HSE06 ΔSCF on r2SCAN+rVV10 geometries run on SiO2 (amorphous, Si-CH3 coverage 4.1 nm⁻²), C atom (in a molecule with no bond to the surface; bonded to O and 2 C; one of 2 alike) of intact adsorbed hexafluoroacetylacetone (enol), adsorbed at a surface density of 0.69 × 10¹⁴ per cm² (remark: not checked against measurements; one small patch, and a learned potential made the glass; at best metastable, as a reacted form is lower) finished: core-level C 1s binding-energy shift (relative to C bonded to O and 2 C in gaseous Hhfac, a mean over 2 such atoms) = -1.25 eV
r2SCAN ΔSCF on r2SCAN+rVV10 geometries run on clean a-Al2O3 slab, C atom (bonded to 3 H and Si; one of 3 alike) of intact adsorbed SiMe3(NMe2), adsorbed at a surface density of 0.90 × 10¹⁴ per cm² (remark: not checked against measurements; one small patch, and a learned potential made the glass; at best metastable, as a reacted form is lower) finished: ΔBE(C 1s) vs. C bonded to 3 H and 1 Si in Me3SiNMe2(g) = 0.59 eV, C 1s core-electron binding-energy shift excluding final-state relaxation, relative to C coordinated by 3 H and Si in gas-phase SiMe₃(NMe₂) = 1.33 eV, relaxation contribution to the C 1s XPS chemical shift (referenced to C with 3 H and one Si as bonded neighbors in TMSDMA vapor) = -0.74 eV
RPBE ΔSCF on r2SCAN+rVV10 geometries run on clean Cu(100), C atom (in C5MoO5; bonded to O and Mo, and to Cu of the surface; one of 4 alike) of reacted Mo(CO)6 (split into C5MoO5 (on Cu) and CO (on Cu)), adsorbed at a surface density of 0.99 × 10¹⁴ per cm² (remark: not checked against measurements; other products may be lower) finished: C 1s core-level shift (work function of the adsorbate-free surface added) with respect to C bound to O and Mo in gaseous molybdenum hexacarbonyl = -2.85 eV
HSE06 ΔSCF on r2SCAN+rVV10 geometries run on monoclinic HfO2(-111) hydroxylated to 2.3 bridged and 2.3 terminal OH groups/nm², C atom (in C3H8AlO2; bonded to 3 H and C; one of 2 alike) of the adsorbed product of the step O-AlMe(OiPr)* + H2O → O-Al(OH)(OiPr)* + CH4 (earlier: AlMe2(OiPr) monomer binds at O-H and loses Me as CH4), adsorbed at a surface density of 0.76 × 10¹⁴ per cm² (remark: not checked against measurements; the product may have lower forms) finished: C 1s core-level shift (CLS) referenced to the C atom with 3 H and one C as neighbors in an isolated AlMe2(OiPr) molecule = -0.50 eV
PBEsol ΔSCF on r2SCAN+rVV10 geometries run on clean Ru(0001), C atom (bonded to 2 H, O and C; one of 3 alike) of intact adsorbed (3-aminopropyl)triethoxysilane, adsorbed at a surface density of 0.63 × 10¹⁴ per cm² (remark: not checked against measurements) finished: core-level C 1s binding-energy shift (relative to C bonded to 2 H, O and C in gaseous APTES, after adding the adsorbate-free surface's work function) = -0.22 eV